Simulation summary

Q: What does PBEsol give for the (110) surface of CsCl-type SiCo (space group Pm-3m) (13.8 Å film) (remark: doubtful: it includes the strain energy of another functional's geometry)?
A: The γ<sub>surf</sub> is 1.22 J m⁻².